Computed values

Crystal	Space group	System	Method	Remark	Result
orthorhombic Os5 Pt1	Cmmm	-	r2SCAN	-	calculated bandgap energy 0.0 eV
Gd2CoGa4Ge2	I4/mmm	-	r2SCAN	-	heat of formation -0.6 eV/atom
rhombohedral elemental antimony	R-3m	-	r2SCAN	-	total magnetic moment per atom 0.0 μB/atom
half-Heusler YAuSn	-	interstitial H (H_i)	a hydrogen-like model (on r2SCAN's band mass)	a hydrogen-like estimate	acceptor ionisation energy (EA − EV) 0.02 eV; deepest defect level measured from the nearest band edge 0.02 eV
tetragonal N5 Ti1 Y4	I4	-	r2SCAN	-	heat of formation -1.9 eV/atom
monoclinic La1 Mn1 Nb1 O6 Sr1	Pc	-	HSE06	-	calculated Eg^dir 3.32 eV
monoclinic O32 Pb7 Sr1 Ti12	Cm	(001)-oriented surface	r2SCAN+rVV10	-	surface energy 0.3 J/m2
cubic P1 Rh1 S1	P213	-	r2SCAN	-	shear modulus 116 GPa; Young's modulus (Y) 284 GPa